First-principles data

HSE06 ΔSCF on r2SCAN+rVV10 geometries run on bare monoclinic HfO2(-111), surface Hf atom (bonded to 6 O, and to N of the adsorbate; 1.2 Å below the adsorbate-free surface's top heavy atom) beside reacted SiMe2(NMe2)2 (split into C4H12NSi (on Hf and O) and C2H6N (on Hf)), coverage 0.76 per nm² (remark: its lab check passed, but had no case like this; other products may be lower; less sure for a transition metal in a compound) finished: hafnium 4f7/2 core-electron binding energy shift (ΔCEBE) from the same level in the substrate = -0.54 eV